formula  space group  case  functional  remark  ⁷³Ge Fermi contact hyperfine interaction [MHz]  anisotropic ⁷³Ge hyperfine coupling constant b (A∥ = a + 2b) [MHz]
Ge (germanium)  -  V_Ge–V_Ge pair, at the measured lattice, charge -2, spin 1, about C2h symmetry, nucleus: Ge with 3 Ge at 2.49 to 2.51 Å, 3.35 Å from the atom with the most spin, mean of 2 alike  r²SCAN on HSE06 geometries  the ground state is unsure; probably depends on the cell's size; the isotropic part lacks core polarization  -54.5  -1.64
rutile germanium dioxide  P4₂/mnm  V_O, charge +1, spin 1/2, about C2v symmetry, nucleus: Ge with 6 O at 1.87 to 1.95 Å, 3.41 Å from the atom with the most spin  DD-PBE0 on HSE06 geometries  this charge is never the stable one; the isotropic part lacks core polarization  -33.5  -1.35
zinc-blende SiGe  F4̄3m  V_Ge, an ordered alloy, charge -2, spin 1, about D2d symmetry, nucleus: Ge with 4 Si at 2.40 to 2.43 Å, 2.43 Å from the atom with the most spin, mean of 8 alike  HSE  a lower, rearranged state exists; the state is in doubt; the isotropic part lacks core polarization  -1.55  -0.53
diamond cubic Si  Fd-3m  Ge on Si's site next to interstitial C, charge -1, spin 1/2, about Cs symmetry, nucleus: Ge with 4 Si at 2.41 to 2.47 Å, part of the defect, 3.97 Å from the atom with the most spin  HSE  the isotropic part lacks core polarization  -0.01  0.04
anatase titanium dioxide  I4₁/amd  Ge_Ti, charge +1, spin 1/2, about Cs symmetry, nucleus: Ge with 6 O at 1.83 to 1.97 Å, part of the defect, 1.97 Å from the atom with the most spin  HSE  the isotropic part lacks core polarization  6.92  0.24